Simulation summary

NiRh₆Ga [C2/m, no. 12] / r2SCAN meta-GGA / per-atom electron population of the occupied Ga(4p) states 2.2 / mean energy of the filled gallium 4p states measured from the Fermi level -4.16 eV
V₆WAl [Pm3̄, no. 200] / r2SCAN meta-GGA / plasma frequency 2.70 eV / √⟨v_F²⟩ 2.01 ×10⁵ m/s / product of resistivity and mean free path 14.5 ×10⁻¹⁶ Ω m²
C₉H₁₆B₉NO [P1̄, no. 2] / r²SCAN+rVV10 shifted to the HSE06 gap / refractive index n at 51° from [010] (λ = 589 nm) 1.72 / refractive index at 589 nm at 37° to the c axis 1.90 / refractive index for 589 nm light polarised at an angle of 43° to the a-axis 2.01
GaTiI₄ [C2/m, no. 12] / r²SCAN+U+rVV10 / m_h* (3° from c) 0.22 m0 / effective hole mass parallel to b 0.37 m0 / effective hole mass along a direction tilted 3° from the normal to the b–c plane 1.2 m0
Rh₂FeGa [P4/mmm, no. 123] / r2SCAN meta-GGA / stiffness coefficient c11 262 GPa / stiffness coefficient c12 208 GPa / stiffness coefficient c13 175 GPa / stiffness coefficient c33 309 GPa / stiffness coefficient c44 110 GPa / stiffness coefficient c66 122 GPa
Ti₄GeSb₇ [Pm, no. 6] / r2SCAN meta-GGA / product of resistivity and electron mean free path along the least favourable axis 154 ×10⁻¹⁶ Ω m²
HfCu₄Zn₅ [P4/mmm, no. 123] / r2SCAN meta-GGA / electric field gradient (EFG) V_zz at hafnium nuclei 7.20 ×10²¹ V/m² / η of the EFG at Hf 0.00 / Hf NQCC (absolute value) 587 MHz / position of the highest-frequency peak in the hafnium NQR spectrum 126 MHz
Ca₃In₂(SeO₃)₆ [R3̄c, no. 167] / r2SCAN meta-GGA / ⟨q_Bader⟩(Ca) 1.68 e / ⟨q_Bader⟩(In) 2.03 e / ⟨q_Bader⟩(Se) 2.05 e / ⟨q_Bader⟩(O) -1.19 e
CrZrO₄ [P1, no. 1] / r²SCAN+U shifted to the HSE06 gap / calculated energy difference ΔE (absorption onset minus band gap) 0.10 eV / direct-transition absorption onset at α = 10 × 10⁴ cm⁻¹ 2.67 eV / α at 589 nm (direct transitions only) 0.00 per μm / maximum theoretical PV efficiency for a 0.5-micrometer-thick absorber (direct absorption only) 12.1 %
Y4SnTe2S [Imma] / r²SCAN+rVV10 / imaginary part of the interband dielectric function at 3 eV 7.2 / imaginary part of the interband dielectric function at 5 eV 8.5
C₁₃H₁₂O₃ [P2₁, no. 4] / r²SCAN+rVV10 / ⟨V_Bader⟩(C) 10.1 Å^3 / ⟨V_Bader⟩(H) 6.0 Å^3 / ⟨V_Bader⟩(O) 15.6 Å^3
Tl5NbS4Cl2 [Amm2] / r²SCAN+rVV10 / E(VB) − E(VB−1) 0.43 eV